Calculated properties

formula  system  functional  remark  reaction energy relative to isolated adsorbed species, without coadsorbate interactions [eV]
Ru–acac bond cleavage on Ru(10-11) (Ru(acac)(CO)* → Ru(CO)* + acac*)  acac: acetylacetonate  optB88-vdW//rev-vdW-DF2  this method puts whole depositions too far uphill  -0.08
CCHCHCCCO* dissociation into CCHCHCC* and CO* on Mo(111)  -  rev-vdW-DF2  not checked against measurements  -0.25